Calculated properties

Nb2TiCN2 (I4/mmm, no. 139) was studied in PET-MAD-S 1.6 (machine-learned potential) (remark: without LO-TO splitting), where its highest zone-center phonon frequency equals 690 cm-1.

Within PET-OMAD-S (machine-learned potential), OsSi4As4 (P1) is found to have a volume of 18.7 Å³/atom.

Ba2TiSnO6 (Fm-3m) was studied in r²SCAN, where its formation energy equals -2.94 eV/atom.

Within MACE-MPA-0 (machine-learned potential), Mg3LiGe8 (R-3m, no. 166) is found to have a volume of 20.9 Å³/atom.

Pb2SSe (I4_1/amd, no. 141) (at 1 GPa) was studied in GGA-PBEsol, where its lowest optical phonon at the zone centre (negative if imaginary) equals 37.16 cm⁻¹.

InBiNa2Se4 (P2/m, no. 10) was studied in HSE, where its calculated smallest direct gap equals 1.974 eV and its hole mass (harmonic mean over directions) equals 0.675 m_e.

Within LDA, 2H delafossite silver aluminum oxide is found to have a calculated smallest direct gap of 2.523 eV.

Within GGA-PBEsol, ZnMo2 (P-3m1, no. 164) is found to have an elastic Debye temperature of 366.8 K.